| Crystal | Symmetry | Method | D(E) averaged from about 0.2 eV below to about 0.2 eV above EF [states/eV per atom] |
|---|---|---|---|
| Fe2S3 | R-3c | PBEsol+SOC | 0.648 |
| Ta6C | P-31m | DFT-r2SCAN | 0.820 |